Computed values

Task: estimate the a mean-field microkinetic model on RPBE//rev-vdW-DF2 (worse than guessing on published processes) result for thermal ALD of CoSi on Co/Si-terminated CoSi(100) from Co(CH2CHCH2)(CO)3, then SiH3Cl (doses: 10 Pa for 2 s then 100 Pa for 10 s, with 5 s purges) (remark: this model missed its lab check; growth from the precursor alone may be false; the model has no sink for the precursor's carbon, so any that stays limits growth; no growth of CoSi, with solid SiC favoured; that may be false, as this functional puts deposition too far uphill; not yet steady).
Answer: net number of Co atoms deposited per unit area per cycle at 100 °C 0.0060 atoms/nm² and net number of Si atoms deposited per unit area per cycle at 100 °C 0.012 atoms/nm²